Computed values

wurtzite ZnO, complex formed by an Ag-for-Zn substitution and a Ga-for-Zn substitution, charge 0, atom: Ag with 4 O at 2.24 to 2.37 Å, part of the defect
functional: HSE06 ΔSCF on r2SCAN geometries
remark: such values missed their lab check, which had only other elements
Ag 3d binding energy minus that of silver substituting for zinc in charge state -1: 0.51 eV